First-principles data

Compound, System, Theory, Remark, Result
a-SiO2 with a surface fluorine concentration of 4.1 at./nm², "etch step (*O)SiF3 + FNO(g) → *ONO + SiF4(g) (FNO breaking the last Si-O back bond; once the site has reacted with 1 HF), at the Si atom initially coordinated to three F at 1.56, 1.57 and 1.57 Å and one O at 1.61 Å, breaking the 1.61 Å bond, 1.45 nm² supercell", r²SCAN+rVV10, "one edge is a state of the slab's back; one patch of a glass that a learned potential made; one site of one small amorphous model; the surface is metastable, as it has a lower form", "E_HOMO (slab, before reaction, vs. vacuum) -8.87 eV; vacuum-aligned LUMO level of the starting slab -2.41 eV; highest occupied energy level of the slab relative to vacuum after the reaction step and removal of any gaseous product -8.11 eV; lowest unoccupied energy level of the slab relative to vacuum after the reaction step and removal of any gaseous product -4.55 eV"
bare monoclinic ZrO2(-111), 1.33 nm² cell, r²SCAN+rVV10, -, highest occupied state of the slab relative to the vacuum level -6.85 eV; conduction band minimum of the slab relative to vacuum -2.73 eV